crystal  space group  case  functional  remark  EA [eV]
ScBr3  -  Se replacing Br in a sheet, doped with 4.17% selenium  HSE06  -  5.60
monoclinic ordered GaP0.5Sb0.5(010) slab  #8  10.2 Å thin film  r²SCAN+D3(BJ)  -  4.10
HBiSe2O6  -  neutral O vacancy (site 4 of 6) in a sheet, 30-atom supercell  PBEsol  doubtful  2.86
monoclinic ZnSeF(100) slab  #5  17.0 Å thin film  LDA  -  4.75
YLF (LiYF4)  -  (101)-oriented surface, 9.3 Å thin film  PBEsol  doubtful: the cell's symmetry or starting geometry may have kept it from a lower structure  1.43
In6Ga2TeSe7  -  Hg substituting for In (site 3 of 6) in a sheet, 1 in 12  BLYP  -  5.28
trigonal MgZn5Se4Te2(10-10) slab  #157  6.2 Å thin film  HSE06  -  3.20
ScSb5Se6Te3  -  nanosheet  HSE06  doubtful  3.77
tetragonal Al2GeTe(110) slab  #122  10.5 Å thin film  SCAN  -  4.38
CuAsO2  P-1  sheet, 2 layers  HSE06+D3(BJ)  -  2.53
monoclinic Cd2SnBr6  #12  nanosheet, N = 2 layers  optB86b-vdW  -  4.10
Ba2CdB2O6  -  thin (100)-oriented layer, ~8 Å thick  EV93  -  1.32
monoclinic SrGeN2(001) slab  #14  13.1 Å thin film  optB88-vdW  -  1.95
Cs2AuMnBr6  I4/mmm  (100) surface, 11.6 Å film  r2SCAN  -  5.55
CoSeBr  C2/m  sheet, 3 layers  rVV10  -  4.94
perovskite LuGaO3(100) slab  #62  11.0 Å thin film  TM  -  3.67
monoclinic Sc4GeO8(100) slab  #12  10.1 Å thin film  vdW-DF3-opt2  -  4.43
monoclinic K2Sn3Te5(100) slab  #12  20.4 Å thin film  SCAN  -  3.76
trigonal KMnVF6(11-20) slab  #149  8.2 Å thin film  PBEsol  -  4.26
Sr2Zn3O5  -  thin (010)-oriented layer, approximately 8 Å thick, indexed in the unit cell of the ordered structure  LDA  -  3.27
ordered In0.5Al0.5Cl3  -  S replacing Cl in a sheet, 1-in-24 replacement  r2SCAN  doubtful  6.30
VTaO4  P21/c  (010) surface, 7.0 Å film  r2SCAN  -  5.12
rhombohedral ordered In0.2Ga0.8As0.4Sb0.6(11-20) slab  #160  4.3 Å thin film  PBEsol  -  3.85
orthorhombic ordered Hg0.5Zn0.5Te(100) slab  #33  7.7 Å thin film  r2SCAN  -  3.87
kullerudite (NiSe2)  -  (001)-oriented surface, 3.6 Å thin film  HSE06  doubtful  4.52
trigonal MoZnInF6(11-20) slab  #149  8.2 Å thin film  r²SCAN+rVV10  -  3.38
orthorhombic LiO(110) slab  #62  7.9 Å thin film  PBEsol  -  2.36
ScCoH3  Cmcm  (100) surface, 3.4 Å film  PBEsol+SOC  -  2.67
hexagonal CdSnS2(11-20) slab  #186  4.0 Å thin film  r2SCAN  -  3.26
orthorhombic ScAgTe2O8(010) slab  #65  10.7 Å thin film  HSE03  -  5.63
orthorhombic Sr2SiO4(010) slab  #70  12.7 Å thin film  LDA  -  2.80
monoclinic RbAgO2(100) slab  #15  16.3 Å thin film  r2SCAN  -  4.50